- adsorbed AlCl₂I → adsorbed AlCl₂ + adsorbed I on θ-CuAl₂(101) with Al/Cu termination: RPBE//rev-vdW-DF2 activation energy from the adsorbed reactant 0.09 eV, E_a,app (from the gas-phase reactant) -0.74 eV
- amorphous Ga-Zn oxide (Ga:Zn = 1:2), O atom (bonded to 3 Zn; to 1 Ga and 2 Zn without the defect; 1.46 Å from the defect) at interstitial H (charge -1; as a hydroxyl; nearest metals Ga at 2.4 Å, Zn at 2.5 Å, Zn at 2.5 Å, Zn at 2.7 Å and Zn at 2.7 Å): r2SCAN meta-GGA (remark: not checked against measurements; a learned potential made the glass; metals trap two of the electrons, and in HSE06 such forms are almost never as stable as charge +1; includes a lasting rearrangement of the glass; without the cell's charged background, about 0.2 eV higher per unit of positive charge; with the core hole its sign may differ) O 1s BE shift (initial state only) vs. mean O BE of the defect-free film 0.19 eV, initial-state O 1s core-level shift (CLS) from the same atom's binding energy in the pristine structure 0.39 eV
- In-Ga-O in the amorphous phase (In:Ga at. ratio 2:1), H atom (of a hydroxyl; nearest O at 0.981 and 1.77 Å; its O has Ga at 1.90 Å (which has 5 O), In at 2.19 Å (5 O)) at interstitial H (charge -1; as a hydroxyl; nearest metals Ga at 2.3 Å, Ga at 2.4 Å, In at 2.6 Å, In at 2.8 Å and Ga at 3.0 Å): r2SCAN meta-GGA (remark: such values missed their lab check, which had only other elements; a learned potential made the glass; it may ionize in a larger cell; metals trap two of the electrons, and in HSE06 such forms are almost never as stable as charge +1; includes a lasting rearrangement of the glass) electric quadrupole coupling constant C_Q of the ²H nucleus 0.240 MHz, EFG asymmetry parameter η 0.08
- fluorinated monoclinic HfO₂(1̄11) surface at a F coverage of 18.3 nm⁻², etch step *HfF4 + *O + HF(g) + H2O(g) → *HfF4-F + *O-H + H2O(g) (HF splitting its H-F bond over HfF4 and O, with H2O as the proton's relay), site with one Hf atom initially bonded to three O (1.96, 1.98, 2.22 Å) and four F (2.01, 2.05, 2.14, 2.34 Å), 1.31 nm² surface cell: RPBE//r2SCAN+rVV10 (remark: not checked against measurements; an adsorbed atom ends beneath the surface; other bonds change too; the surface is metastable, as it has a lower form) ΔE (separated reactants → separated products, best site) -0.26 eV
- CH3CO adsorbed on Al/Ru-terminated RuAl(110): rev-vdW-DF2 net Bader charge of the adsorbate -0.91 e, adsorption-induced work function shift Δφ for a surface area of 1.01 nm² per adsorbate -0.22 eV, largest harmonic frequency of the adsorbed species 3035 cm^-1
- reactant complex of the gas-phase silylation Cu(dmap)2 + SiHCl3 → Cu(SiCl3)(dmap) + Hdmap, doublet; Hdmap: 1-dimethylamino-2-propanol, dmap: 1-dimethylamino-2-propoxide: ωB97M-V//ωB97X-D3(BJ) (remark: not checked against measurements) ΔH_298 with respect to the isolated reactants -28.3 kJ/mol
- InP (F-43m) with a substitutional mercury concentration of 1.2×10²¹ cm⁻³ (6.25% of the indium sublattice), periodic dopant array, charge state q = 0, cell fixed to the undoped r2SCAN+rVV10 lattice, no SOC: r2SCAN meta-GGA (remark: not checked against measurements) calculated undoped band-gap energy E_g0 1.076 eV
- WN (Pm3̄m, no. 221), Rh_W: r2SCAN meta-GGA (remark: not checked against measurements) heat of solution of rhodium (references: bulk Rh and bulk W) 2.02 eV
- amorphous La₂O₃ network, reaction La-O + H2 → La-H + H-O of one molecule with one La-O bond, at one 2.44 Å bond chosen for a low-lying TS, where the attacked La has 6 O neighbors and the leaving O has 4 La, at 90°, 119° and 137° to the bond: r2SCAN+rVV10 (remark: a learned potential made the glass; the attacked bond doesn't fully break) calculated zone-center band gap of the transition-state supercell 3.65 eV, calculated zone-centre energy gap of the cell at the product geometry 3.63 eV
- Ge(111) terminated with 1 ML H (one per top Ge atom) and loaded with 3.2 HCl/nm², removal of one surface atom as GeCl4(g), in-plane supercell area: 1.25 nm2: HSE06//r2SCAN+rVV10 (remark: not checked against measurements; a rebuilt layer, which a real surface needn't reach; an upper bound) removal energy of the most easily removed site found, with surface species providing any ligands 2.56 eV
- incoming H atom adsorbed on Rh(211) with 5.6 Cl per nm² already on the surface, periodic surface cell of 1.07 square nanometres: r2SCAN+rVV10//rev-vdW-DF2 (remark: the same calculation in rev-vdW-DF2 missed its lab check on clean surfaces; the slab's lower magnetic state isn't used) ΔE_f (vs. H₂(g)) -0.49 eV, ΔΔE_ads vs. clean surface (positive = weaker binding) 0.19 eV
- galena (PbS) (Fm-3m), N on S's site: DD-RSH-CAM + a hydrogenic model with r2SCAN's band mass (remark: spin-orbit coupling matters here, and is left out; this method missed its lab check) trap level E_t − E_v (-1/0) 0.00 eV, trap depth E_c − E_t (-1/0) 0.59 eV